First-principles data

We ran DFT (r2SCAN) on TiMoN2 [P4/mmm, no. 123] and found that its bulk elastic modulus is 288 GPa.
When MoRu5 [Cm, no. 8] is calculated with DFT (r2SCAN), the bulk elastic modulus is 325 GPa.
When BaAg2Bi2O6 [C2/m, no. 12] is calculated with DFT (r2SCAN), the bulk elastic modulus is 69 GPa.
When Na2B2Se7 [C2/c] is calculated with DFT (r2SCAN), the bulk elastic modulus is 21 GPa.
When Ag4Au4Ga [I4/mmm] is calculated with DFT (r2SCAN), the bulk elastic modulus is 123 GPa.
When Y5Al4 [P21/c] is calculated with DFT (r2SCAN), the bulk elastic modulus is 59 GPa.
When IrSb2 [Pnnm, no. 58] is calculated with DFT (r2SCAN), the bulk elastic modulus is 127 GPa.
We ran DFT (r2SCAN) on Ti4GeN3 [P63/mmc, no. 194] and found that its bulk elastic modulus is 225 GPa.
When Y5Ag2Te [I4/mcm, no. 140] is calculated with DFT (r2SCAN), the bulk elastic modulus is 59 GPa.
We ran DFT (r2SCAN) on Hf2W2C3 [C2/m, no. 12] and found that its bulk elastic modulus is 225 GPa.
We ran DFT (r2SCAN) on silver bismuth sulphide (AgBiS2) [R-3m, no. 166] and found that its bulk elastic modulus is 68 GPa.
When Y10Ge3Sb3 [P-62m, no. 189] is calculated with DFT (r2SCAN), the bulk elastic modulus is 72 GPa.
When ZrRh3Ge2 [P63/mmc, no. 194] is calculated with DFT (r2SCAN), the bulk elastic modulus is 202 GPa.
When Zr4PtC2 [Cmcm] is calculated with DFT (r2SCAN), the bulk elastic modulus is 180 GPa.
We ran DFT (r2SCAN) on CaAg2P4O12 [P4/nbm, no. 125] and found that its bulk elastic modulus is 83 GPa.
We ran DFT (r2SCAN) on FeNi3 [Imm2, no. 44] and found that its bulk elastic modulus is 206 GPa.
We ran DFT (r2SCAN) on Ca2Ni2Ga3 [C2/m, no. 12] and found that its bulk elastic modulus is 75 GPa.
When AgCoPdO4 [Imma, no. 74] is calculated with r2SCAN+U, the bulk elastic modulus is 176 GPa.
When CaYAgZn [P4mm] is calculated with DFT (r2SCAN), the bulk elastic modulus is 50 GPa.
We ran DFT (r2SCAN) on LiDyW2O8 [P2/c] and found that its bulk elastic modulus is 92 GPa.
We ran DFT (r2SCAN) on SrIrPtGe2 [P4/nmm, no. 129] and found that its bulk elastic modulus is 122 GPa.
When La3CoSn7 [Amm2, no. 38] is calculated with DFT (r2SCAN), the bulk elastic modulus is 65 GPa.
When HfNbSi2As2 [P4mm, no. 99] is calculated with DFT (r2SCAN), the bulk elastic modulus is 146 GPa.
When HfZr5Rh6 [C2/m, no. 12] is calculated with DFT (r2SCAN), the bulk elastic modulus is 176 GPa.
We ran DFT (r2SCAN) on Hf6Pt7Al16 [Fm-3m, no. 225] and found that its bulk elastic modulus is 161 GPa.
When V3W [Immm] is calculated with DFT (r2SCAN), the bulk elastic modulus is 222 GPa.
We ran r2SCAN+rVV10 on In3Te4 [R-3m, no. 166] and found that its bulk elastic modulus is 34 GPa.
We ran DFT (r2SCAN) on Ba2Mg6Sn3 [P-62m] and found that its bulk elastic modulus is 37 GPa.
When Zr6Ir7Al16 [Fm-3m] is calculated with DFT (r2SCAN), the bulk elastic modulus is 170 GPa.
When BaAgScS3 [Pnma, no. 62] is calculated with DFT (r2SCAN), the bulk elastic modulus is 57 GPa.
We ran DFT (r2SCAN) on BaMg3Rh [Pm-3m, no. 221] and found that its bulk elastic modulus is 43 GPa.
We ran DFT (r2SCAN) on Pt2CoAl [I4/mmm, no. 139] and found that its bulk elastic modulus is 216 GPa.